Simulation summary

## β-Si3N4 (space group P63/m), interstitial Ti, charge +1, spin 3/2, about S6 symmetry, nucleus: N with 3 Si at 1.71 to 1.73 Å, 4.46 Å from the atom with the most spin, mean of 6 alike
hybrid DFT (HSE06) results
smallest-magnitude principal value of the ¹⁴N hyperfine tensor: 0.40 MHz
nitrogen-14 hyperfine interaction tensor eigenvalue with the middle absolute value: 0.40 MHz
principal ¹⁴N hyperfine coupling constant of largest magnitude: 0.69 MHz
core spin-polarisation contribution to the ¹⁴N Fermi contact term: -0.03 MHz

## GaN (gallium nitride), lithium at the gallium position (LiGa), charge 0, spin 1, about Cs symmetry, nucleus: N with 3 Ga at 1.95 Å and 1 Li at 2.33 Å, with the most spin, mean of 2 alike
hybrid DFT (HSE06) results
smallest-magnitude principal value of the ¹⁴N hyperfine tensor: -4.13 MHz
nitrogen-14 hyperfine interaction tensor eigenvalue with the middle absolute value: -4.53 MHz
principal ¹⁴N hyperfine coupling constant of largest magnitude: 48.5 MHz
core spin-polarisation contribution to the ¹⁴N Fermi contact term: -18.0 MHz